| Crystal | System | Method | Remark | Result |
|---|---|---|---|---|
| single Al atom on S-deficient freestanding monolayer 1T-PtS₂, with a closest pair of S atoms removed from the top and bottom surfaces | - | RPBE on r2SCAN+rVV10 geometries | the same calculation in r2SCAN+rVV10 missed its lab check; the empty opening is metastable | energy at the top of the pass-through barrier, relative to the atom far from the sheet -2.85 eV; ΔETS for passing through the sheet (ref. adatom on pristine sheet) -1.57 eV |
| β-trisilicon tetranitride | Sc_Si center | r2SCAN with HSE06 band edges + a polaron self-interaction correction | such peaks were too low in GaN; this method missed its lab check on levels | emission peak energy for radiative electron capture in charge state 0 4.07 eV |